DFT results

ScLuO3 (space group R-3c)
functional: DFT-PBE
formation energy: -3.3 eV per atom

copper tin oxide (CuSnO2), two-dimensional crystal
functional: DFT-PBE
formation energy: -0.8 eV per atom

potassium yttrium tin oxide (KYSn2O6) (space group #225)
functional: DFT-r2SCAN
formation energy: -2.2 eV per atom

Ga3PAs2 (space group #119)
functional: PET-OMAD-S (machine-learned potential)
formation energy: -0.3 eV per atom

tungsten aluminum nitride (W2AlN) (space group #194)
functional: DFT-PBE
formation energy: -0.1 eV per atom

LuLaCrGa6 (space group F-43m)
functional: DFT-r2SCAN
remark: doubtful: it includes the strain energy of another functional's geometry
formation energy: -0.5 eV per atom

In7PAs6 (space group #146)
functional: DFT-r2SCAN
formation energy: -0.4 eV per atom

MgSnAl4O8 (space group F-43m)
functional: DFT-PBE
formation energy: -2.6 eV per atom

MgZnO2 (space group R3m)
functional: DFT-PBE
formation energy: -2.1 eV per atom

In4Al2Sb2PN3 (space group #6)
functional: DFT-PBE
remark: doubtful: it includes the strain energy of another functional's geometry
formation energy: -0.2 eV per atom

TaVSiGe (space group #25)
functional: DFT-PBE
remark: doubtful: it includes the strain energy of another functional's geometry
formation energy: -0.2 eV per atom

Si3GeO8 (space group C2)
functional: MACE-MPA-0+D3(BJ) (machine-learned potential)
formation energy: -2.7 eV per atom